Calculated properties

PBEsol run on AgLaSrSTe2 in Cmcm, orthorhombic, (010) surface plane, d_slab = 14.4 Å finished: ionization potential (IP) = 3.70 eV
rVV10 run on MoSSe in R3m, rhombohedral, 2D sheet, number of layers: 1 (remark: doubtful) finished: ionization potential (IP) = 6.15 eV
r2SCAN+D4 run on MgS2 in R-3m, (11-20) surface, 3.9 Å film finished: ionization potential (IP) = 5.91 eV
HSE06 run on Fr5HF4 in I4/m, (001) surface, 9.2 Å film finished: ionization potential (IP) = 3.78 eV
r2SCAN run on AlIn2P3 in Cmc21, orthorhombic, (110) surface plane, d_slab = 11.9 Å finished: ionization potential (IP) = 5.64 eV
vdW-DF-cx run on Sb4S3Te3 in P2/m, monoclinic, 2D sheet, 3L finished: ionization potential (IP) = 4.99 eV
HISS+SOC run on ZrHf2S4Se2 in Cm, monoclinic, 2D sheet, 2L (remark: doubtful) finished: ionization potential (IP) = 6.76 eV
rev-vdW-DF2 run on PbFAt in P4/nmm, sheet, 2 layers finished: ionization potential (IP) = 6.07 eV
HSE06 run on Rb2HOBr in P21/m, monoclinic, (010) surface plane, d_slab = 11.0 Å finished: ionization potential (IP) = 5.48 eV
PBEsol run on Sn2Te5 in C2/m, monoclinic, (100) surface plane, d_slab = 11.7 Å finished: ionization potential (IP) = 4.43 eV
r2SCAN+D3(BJ) run on InAgSe2 in R3m, rhombohedral, (11-20) surface plane, d_slab = 8.6 Å finished: ionization potential (IP) = 5.70 eV
HISS+SOC run on Hf2CN4 in P-3m1, (11-20) surface, 5.3 Å film finished: ionization potential (IP) = 5.83 eV
HSE06 run on SnSe3 in P21/m, (100) surface, 5.6 Å film finished: ionization potential (IP) = 5.07 eV
r2SCAN+rVV10 run on HfAg2Cl6 in P-31m, trigonal, 2D sheet, 3L finished: ionization potential (IP) = 7.04 eV
HSE06 run on shcherbinaite (V2O5), (100) surface plane, d_slab = 7.1 Å finished: ionization potential (IP) = 9.10 eV
HSE03 run on SrCa2Te3 in Immm, (010) surface, 12.8 Å film finished: ionization potential (IP) = 4.96 eV
PBEsol run on AuSr2N in R3m, rhombohedral, (11-20) surface plane, d_slab = 5.7 Å finished: ionization potential (IP) = 2.71 eV
r2SCAN run on HgCdSSe in P3m1, trigonal, (11-20) surface plane, d_slab = 8.5 Å finished: ionization potential (IP) = 5.99 eV
rMS-RPBEl run on As2Te3, 2D sheet finished: ionization potential (IP) = 4.80 eV
LDA run on Ag2GeSTe2 in Cmc21, orthorhombic, (100) surface plane, d_slab = 13.0 Å finished: ionization potential (IP) = 5.11 eV
r2SCAN run on BiCa2Sb in R3m, rhombohedral, (11-20) surface plane, d_slab = 4.9 Å finished: ionization potential (IP) = 3.96 eV
HSE06 run on GaInBSb3 in Imm2, orthorhombic, (100) surface plane, d_slab = 8.3 Å finished: ionization potential (IP) = 4.35 eV
BEEF-vdW run on ZnPS3 in R-3, sheet, 1 layer finished: ionization potential (IP) = 6.47 eV
r2SCAN run on beta-BiCsS2 in P21/c, monoclinic, (001) surface plane, d_slab = 10.8 Å finished: ionization potential (IP) = 4.55 eV
PBEsol run on CaIrO3-type MgSiO3, (110) surface plane, d_slab = 5.2 Å finished: ionization potential (IP) = 6.80 eV
sX-LDA run on TeS2 in C2, monoclinic, 2D sheet, number of layers: 1 finished: ionization potential (IP) = 6.20 eV
HSEsol run on Mn2MgO8 in P-3m1, trigonal, 2D sheet, number of layers: 1 finished: ionization potential (IP) = 9.42 eV
r2SCAN+rVV10 run on Al2GeSe in I-42d, tetragonal, (110) surface plane, d_slab = 4.1 Å finished: ionization potential (IP) = 5.39 eV
PBEsol run on Ba2MgBi2 in Cmc21, (110) surface, 4.8 Å film finished: ionization potential (IP) = 3.27 eV
r2SCAN+rVV10 run on SbAsO3 in P21/c, monoclinic, 2D sheet, 3L finished: ionization potential (IP) = 6.10 eV
LDA run on ScRbCs2F6, slab cut parallel to the (110) plane, about 13 Å thick, orientation given in the ordered crystal's axes, with hydrogen in place of the outermost fluorine finished: ionization potential (IP) = 4.56 eV
r2SCAN run on GaCuSTe in Cc, monoclinic, (010) surface plane, d_slab = 8.0 Å finished: ionization potential (IP) = 5.24 eV